DFT results

| Formula | Space group | Case | Theory | Remark | Result |
|---|---|---|---|---|---|
| WVN2 | C2/c | - | PET-OMat-S (machine-learned potential) | - | bulk modulus 346 GPa |
| AlIn4Sb5 | R3m | - | LAK | - | volume 36 Å³ per atom |
| As2BrClZr2 | - | ultrathin sheet | r²SCAN | doubtful | ionization energy 5.2 eV |
| C2N3Nb5 | R-3m | - | SevenNet-l3i5 (machine-learned potential) | - | elastic constant C44 130.6 GPa; Poisson's ratio (Hill average) 0.324; longitudinal speed of sound in a polycrystal 7.291 km/s; transverse speed of sound in a polycrystal 3.722 km/s; elastic Debye temperature 554.5 K |